| crystal | system | method | remark | result |
|---|---|---|---|---|
| amorphous InZnO_x (In/Zn = 1/2) | O atom (of a hydroxyl; neighbours Zn at 2.05 Å (which has 4 O), Zn at 2.23 Å (4 O), In at 2.29 Å (6 O), Zn at 2.44 Å (5 O); H at 0.972 Å; 0.97 Å from the defect) at interstitial H (charge +1; as a hydroxyl; nearest metals Zn at 2.4 Å, Zn at 2.6 Å, Zn at 2.6 Å, In at 2.7 Å and Zn at 2.8 Å), 1 eV broadening, energy scale calibrated to ZnO's measured peak | r2SCAN with a full core hole | such values missed their lab check; a learned potential made the glass | O K-edge onset energy (σ = 0.25 Mb) 533.52 eV; center of mass of the O K-edge XAS spectrum between 528 and 548 eV 539.12 eV; X-ray absorption peak energy E_p (O K edge, 1st of 2 peaks) 537.1 eV; O K-edge absorption peak energy (2nd of 2 peaks) 543.6 eV |
| amorphous InGaO_x (In/Ga = 1/5) | O atom (neighbours Ga at 1.85 Å (which has 4 O), Ga at 1.99 Å (5 O), In at 2.25 Å (6 O)), defect-free, quenched sample 4, 1 eV broadening, energy scale calibrated to ZnO's measured peak | r2SCAN with a full core hole | such values missed their lab check; a learned potential made the glass | O K-edge onset energy (σ = 0.25 Mb) 531.83 eV; center of mass of the O K-edge XAS spectrum between 528 and 548 eV 538.63 eV; X-ray absorption peak energy E_p (O K edge, 1st of 4 peaks) 533.4 eV; O K-edge absorption peak energy (2nd of 4 peaks) 536.5 eV; hν at O K-edge XAS peak 3 of 4 539.6 eV; location of the 4th of 4 maxima in the O K-edge absorption cross-section 545.8 eV |
| amorphous In-Zn oxide (In:Zn = 1:1) | O atom (neighbours In at 2.08 Å (which has 6 O), In at 2.15 Å (6 O), In at 2.17 Å (6 O), In at 2.59 Å (6 O)), defect-free, quenched sample 5, 1 eV broadening, energy scale calibrated to ZnO's measured peak | r2SCAN with half a core hole | such values missed their lab check; a learned potential made the glass | O K-edge onset energy (σ = 0.25 Mb) 530.98 eV; center of mass of the O K-edge XAS spectrum between 528 and 548 eV 538.34 eV; X-ray absorption peak energy E_p (O K edge, 1st of 4 peaks) 532.9 eV; O K-edge absorption peak energy (2nd of 4 peaks) 537.9 eV; hν at O K-edge XAS peak 3 of 4 543.6 eV; location of the 4th of 4 maxima in the O K-edge absorption cross-section 546.2 eV |
| amorphous InGaO_x (In/Ga = 2/1) | O atom (of a hydroxyl; neighbours Ga at 1.99 Å (which has 5 O), Ga at 2.01 Å (6 O), In at 2.31 Å (6 O); H at 1.022 Å; 1.02 Å from the defect) at interstitial H (charge +1; as a hydroxyl; nearest metals Ga at 2.4 Å, Ga at 2.4 Å, Ga at 2.4 Å, In at 2.8 Å and In at 2.9 Å), 1 eV broadening, energy scale calibrated to ZnO's measured peak | LAK with a full core hole on r2SCAN geometries | such values missed their lab check; a learned potential made the glass | O K-edge onset energy (σ = 0.25 Mb) 533.59 eV; center of mass of the O K-edge XAS spectrum between 528 and 548 eV 540.21 eV; X-ray absorption peak energy E_p (O K edge, 1st of 3 peaks) 535.1 eV; O K-edge absorption peak energy (2nd of 3 peaks) 540.8 eV; hν at O K-edge XAS peak 3 of 3 542.1 eV |
| amorphous In-Ga-Zn oxide (In:Ga:Zn = 3:1:1) | O atom (neighbours In at 2.08 Å (which has 4 O), In at 2.26 Å (4 O), In at 2.26 Å (6 O); 2.29 Å from the defect) at an O vacancy (charge 0; the missing O was bonded to 4 In; nearest metals In at 1.8 Å, In at 1.9 Å, In at 2.3 Å, In at 2.8 Å and Zn at 3.8 Å), 1 eV broadening, energy scale calibrated to ZnO's measured peak | LAK with a full core hole on r2SCAN geometries | such values missed their lab check; a learned potential made the glass; the structure isn't a minimum in HSE06; includes a lasting rearrangement of the glass | O K-edge onset energy (σ = 0.25 Mb) 529.68 eV; center of mass of the O K-edge XAS spectrum between 528 and 548 eV 537.97 eV; X-ray absorption peak energy E_p (O K edge, 1st of 4 peaks) 530.3 eV; O K-edge absorption peak energy (2nd of 4 peaks) 532.5 eV; hν at O K-edge XAS peak 3 of 4 534.4 eV; location of the 4th of 4 maxima in the O K-edge absorption cross-section 538.9 eV |
| amorphous InGaO_x (In/Ga = 3/1) | O atom (neighbours In at 2.13 Å (which has 6 O), In at 2.14 Å (6 O), In at 2.14 Å (6 O), In at 2.30 Å (6 O)), defect-free, quenched sample 5, 1 eV broadening, energy scale calibrated to ZnO's measured peak | r2SCAN with half a core hole | such values missed their lab check; a learned potential made the glass | O K-edge onset energy (σ = 0.25 Mb) 531.52 eV; center of mass of the O K-edge XAS spectrum between 528 and 548 eV 538.42 eV; X-ray absorption peak energy E_p (O K edge, 1st of 3 peaks) 533.3 eV; O K-edge absorption peak energy (2nd of 3 peaks) 538.4 eV; hν at O K-edge XAS peak 3 of 3 540.0 eV |
| amorphous InZnO_x (In/Zn = 2/1) | O atom (neighbours Zn at 1.98 Å (which has 4 O), In at 2.07 Å (6 O), In at 2.25 Å (6 O)), defect-free, quenched sample 7, 1 eV broadening, energy scale calibrated to ZnO's measured peak | r2SCAN with half a core hole | such values missed their lab check; a learned potential made the glass | O K-edge onset energy (σ = 0.25 Mb) 530.92 eV; center of mass of the O K-edge XAS spectrum between 528 and 548 eV 538.01 eV; X-ray absorption peak energy E_p (O K edge, 1st of 3 peaks) 532.9 eV; O K-edge absorption peak energy (2nd of 3 peaks) 535.2 eV; hν at O K-edge XAS peak 3 of 3 537.0 eV |
| amorphous In-Ga-Zn oxide (In:Ga:Zn = 2:3:1) | O atom (neighbours Ga at 1.84 Å (which has 5 O), Zn at 1.97 Å (4 O), In at 2.06 Å (5 O)), defect-free, quenched sample 8, 1 eV broadening, energy scale calibrated to ZnO's measured peak | r2SCAN with half a core hole | such values missed their lab check; a learned potential made the glass | O K-edge onset energy (σ = 0.25 Mb) 531.90 eV; center of mass of the O K-edge XAS spectrum between 528 and 548 eV 538.96 eV; X-ray absorption peak energy E_p (O K edge, 1st of 5 peaks) 535.4 eV; O K-edge absorption peak energy (2nd of 5 peaks) 539.1 eV; hν at O K-edge XAS peak 3 of 5 541.9 eV; location of the 4th of 5 maxima in the O K-edge absorption cross-section 545.5 eV |
| amorphous In-Ga-Zn-O (In:Ga:Zn = 1:3:2) | O atom (neighbours Ga at 1.82 Å (which has 4 O), Ga at 1.87 Å (4 O), In at 2.15 Å (5 O)), defect-free, quenched sample 7, 1 eV broadening, energy scale calibrated to ZnO's measured peak | r2SCAN with a full core hole | such values missed their lab check; a learned potential made the glass | O K-edge onset energy (σ = 0.25 Mb) 532.55 eV; center of mass of the O K-edge XAS spectrum between 528 and 548 eV 538.82 eV; X-ray absorption peak energy E_p (O K edge, 1st of 3 peaks) 534.0 eV; O K-edge absorption peak energy (2nd of 3 peaks) 538.0 eV; hν at O K-edge XAS peak 3 of 3 546.9 eV |
| amorphous phase of InGaZnO4 (3 K/ps quench) | O atom (of a hydroxyl; neighbours Ga at 1.84 Å (which has 4 O), In at 2.12 Å (5 O); H at 1.004 Å; 1.0 Å from the defect) at interstitial H (charge +1; as a hydroxyl; nearest metals Ga at 2.4 Å, In at 2.6 Å, Zn at 2.7 Å, Zn at 2.7 Å and Ga at 2.9 Å), 1 eV broadening, energy scale calibrated to ZnO's measured peak | r2SCAN with a full core hole | such values missed their lab check; a learned potential made the glass | O K-edge onset energy (σ = 0.25 Mb) 533.50 eV; center of mass of the O K-edge XAS spectrum between 528 and 548 eV 539.56 eV; X-ray absorption peak energy E_p (O K edge, 1st of 4 peaks) 534.6 eV; O K-edge absorption peak energy (2nd of 4 peaks) 537.2 eV; hν at O K-edge XAS peak 3 of 4 539.8 eV; location of the 4th of 4 maxima in the O K-edge absorption cross-section 543.7 eV |
| amorphous In-Ga-Zn oxide (In:Ga:Zn = 4:1:1) | O atom (neighbours Zn at 1.90 Å (which has 3 O), In at 2.11 Å (5 O), In at 2.14 Å (6 O), In at 2.46 Å (6 O); 2.28 Å from the defect) at an O vacancy (charge +2; the missing O was bonded to 2 In and 1 Zn; nearest metals In at 2.3 Å, Zn at 2.4 Å, In at 2.6 Å, Zn at 2.9 Å and In at 3.1 Å), 1 eV broadening, energy scale calibrated to ZnO's measured peak | LAK with a full core hole on r2SCAN geometries | such values missed their lab check; a learned potential made the glass | O K-edge onset energy (σ = 0.25 Mb) 531.41 eV; center of mass of the O K-edge XAS spectrum between 528 and 548 eV 538.37 eV; X-ray absorption peak energy E_p (O K edge, 1st of 3 peaks) 533.4 eV; O K-edge absorption peak energy (2nd of 3 peaks) 538.0 eV; hν at O K-edge XAS peak 3 of 3 544.4 eV |
| amorphous GaZnO_x (Ga/Zn = 1/1) | O atom (neighbours Ga at 1.92 Å (which has 4 O), Ga at 1.94 Å (4 O), Ga at 2.02 Å (4 O), Zn at 2.05 Å (4 O); 3.96 Å from the defect) at an O vacancy (charge +2; the missing O was bonded to 2 Ga and 1 Zn; nearest metals Ga at 2.0 Å, Ga at 2.1 Å, Zn at 2.5 Å, Ga at 3.3 Å and Ga at 3.4 Å), 1 eV broadening, energy scale calibrated to ZnO's measured peak | r2SCAN with a full core hole | such values missed their lab check; a learned potential made the glass | O K-edge onset energy (σ = 0.25 Mb) 533.20 eV; center of mass of the O K-edge XAS spectrum between 528 and 548 eV 538.78 eV; X-ray absorption peak energy E_p (O K edge, 1st of 2 peaks) 535.5 eV; O K-edge absorption peak energy (2nd of 2 peaks) 538.1 eV |
| amorphous In-Zn oxide (In:Zn = 1:5) | O atom (neighbours Zn at 1.97 Å (which has 4 O), Zn at 2.01 Å (4 O), Zn at 2.01 Å (4 O), Zn at 2.10 Å (4 O); 2.02 Å from the defect) at an O vacancy (charge +2; the missing O was bonded to 4 Zn; nearest metals Zn at 1.9 Å, Zn at 2.0 Å, Zn at 2.1 Å, Zn at 2.9 Å and Zn at 3.3 Å), 1 eV broadening, energy scale calibrated to ZnO's measured peak | LAK with a full core hole on r2SCAN geometries | such values missed their lab check; a learned potential made the glass | O K-edge onset energy (σ = 0.25 Mb) 531.85 eV; center of mass of the O K-edge XAS spectrum between 528 and 548 eV 538.37 eV; X-ray absorption peak energy E_p (O K edge, 1st of 2 peaks) 534.5 eV; O K-edge absorption peak energy (2nd of 2 peaks) 547.2 eV |
| amorphous In-Ga-Zn oxide (In:Ga:Zn = 5:1:6) | O atom (neighbours Ga at 1.81 Å (which has 4 O), Zn at 2.13 Å (4 O), In at 2.18 Å (6 O), In at 2.30 Å (6 O)), defect-free, quenched sample 7, rearranged to a lower form, 1 eV broadening, energy scale calibrated to ZnO's measured peak | r2SCAN with half a core hole | such values missed their lab check; a learned potential made the glass | O K-edge onset energy (σ = 0.25 Mb) 532.23 eV; center of mass of the O K-edge XAS spectrum between 528 and 548 eV 538.82 eV; X-ray absorption peak energy E_p (O K edge, 1st of 2 peaks) 534.4 eV; O K-edge absorption peak energy (2nd of 2 peaks) 541.2 eV |
| amorphous GaZnO_x (Ga/Zn = 2/1) | O atom (of a hydroxyl; neighbours Ga at 1.90 Å (which has 4 O), Zn at 2.11 Å (5 O), Zn at 2.14 Å (5 O); H at 1.000 Å; 1.0 Å from the defect) at interstitial H (charge +1; as a hydroxyl; nearest metals Ga at 2.3 Å, Zn at 2.4 Å, Ga at 2.5 Å, Ga at 2.5 Å and Zn at 2.6 Å), 1 eV broadening, energy scale calibrated to ZnO's measured peak | LAK with a full core hole on r2SCAN geometries | such values missed their lab check; a learned potential made the glass | O K-edge onset energy (σ = 0.25 Mb) 533.95 eV; center of mass of the O K-edge XAS spectrum between 528 and 548 eV 539.77 eV; X-ray absorption peak energy E_p (O K edge, 1st of 2 peaks) 537.0 eV; O K-edge absorption peak energy (2nd of 2 peaks) 540.0 eV |
| amorphous GaZnO_x (Ga/Zn = 1/2) | O atom (neighbours Zn at 1.94 Å (which has 4 O), Zn at 1.99 Å (4 O), Zn at 2.00 Å (4 O), Zn at 2.00 Å (4 O)), defect-free, quenched sample 2, 1 eV broadening, energy scale calibrated to ZnO's measured peak | r2SCAN with half a core hole | such values missed their lab check; a learned potential made the glass | O K-edge onset energy (σ = 0.25 Mb) 532.31 eV; center of mass of the O K-edge XAS spectrum between 528 and 548 eV 538.72 eV; X-ray absorption peak energy E_p (O K edge, 1st of 2 peaks) 536.1 eV; O K-edge absorption peak energy (2nd of 2 peaks) 544.3 eV |